Calculations on SnTiO3 (P2_1/m) (on the lattice of PbTiO3) with r²SCAN yield a mean nearest-neighbour (NN) spacing of 1.906 Å and an avg. NN distance at the Sn site (5 neighbors) of 2.473 Å. Calculations on ScTiN (P3m1) (on the lattice of ScZrN) with GGA-PBEsol yield a mean nearest-neighbour (NN) spacing of 2.167 Å and an avg. NN distance at the Ti site (3 neighbors) of 2.129 Å. With HSE, we obtain for ordered Cd0.25Zn0.75S0.75Se0.25 (R3m) (+4.5% shear strain between [0001] and [11-20]) a mean nearest-neighbour (NN) spacing of 2.386 Å, a shortest center-to-vertex distance in the Se coordination polyhedron of 2.439 Å and a d_max from Se to its first coordination shell of 2.470 Å. With r²SCAN+D3(BJ), we obtain for ordered InSbSe0.5S0.5Te2 (P2/m) (on the lattice of Bi2Sb2SeSTe4) a mean nearest-neighbour (NN) spacing of 2.925 Å and an avg. NN distance at the In site (6 neighbors) of 2.955 Å.